Computed values

Within DFT-HSE06, Li on Zn's site next to a vacancy of O in InGaZnO4 [P2/m] (Ga and Zn ordered in rows, charge 0, spin 1/2, on the O site with 3 In and 1 Zn at a mean 2.12 Å, about Cs symmetry, nucleus: In with 5 O at 2.13 to 2.21 Å, 3.38 Å from the atom with the most spin, mean of 2 alike) (remark: this charge is never the stable one; the isotropic part lacks core polarization) is found to have a principal ¹¹⁵In hyperfine coupling constant of smallest magnitude of 946 MHz, an A(¹¹⁵In) principal value (second largest in magnitude) of 948 MHz and a largest-magnitude principal component of the indium-115 hyperfine interaction of 1032 MHz.
A Cu-on-In substitution in c-indium oxide (charge +1, spin 3/2, on the In site with 6 O at a mean 2.18 Å, about C1 symmetry, nucleus: In with 5 O at 2.09 to 2.18 Å, 3.49 Å from the atom with the most spin) was studied in DFT-HSE06 (remark: the ground state is unsure; the isotropic part lacks core polarization), where its principal ¹¹⁵In hyperfine coupling constant of smallest magnitude equals -86.2 MHz, its A(¹¹⁵In) principal value (second largest in magnitude) equals -88.3 MHz and its largest-magnitude principal component of the indium-115 hyperfine interaction equals -89.6 MHz.